CdMgO3Zn (P3m1), Li_Mg defect, 1 of 4 replaced
functional: DFT (PBE)
remark: doubtful
total magnetic moment per cell: 0.376 Bohr magnetons
largest local magnetic moment (spin contribution): 0.072 Bohr magnetons

CaClF, v_Ca^{0} defect (next to 6 Cl) in a sheet, calculated in a cell of 36 atoms
functional: PBE+D3
remark: doubtful
work function: 7.86 eV

Sb4Se3Te3 (C2/m), (010) facet, 4.2 Å thick
functional: WC
conduction band minimum below the vacuum level: 3.54 eV

CaH4Mg (P21/m), Ca_Mg^{0} defect, calculated in a cell of 24 atoms
functional: PBE0@PBE
calculated width of the largest electronic gap close to EF: 4.189 eV
calculated energy gap between occupied and unoccupied states: 4.189 eV

Sn2SiGeSe6S2, sheet
functional: MACE-MPA-0 (machine-learned potential)
heat of formation: -0.29 eV per atom

GeO4Si (Cmmm), (010) facet, 6.2 Å thick
functional: DFT (PBEsol)
calculated bandgap energy: 2.17 eV

fluorite-type LaH2 (Fm-3m)
functional: DFT (PBEsol)
density of states N(E) averaged over approximately EF ± 0.4 eV: 0.308 states/eV per atom

cubic Laves phase Au2Na, v_Au^{0} defect, calculated in a cell of 24 atoms
functional: r2SCAN meta-GGA
density of states N(E) averaged over approximately EF ± 0.4 eV: 0.251 states/eV per atom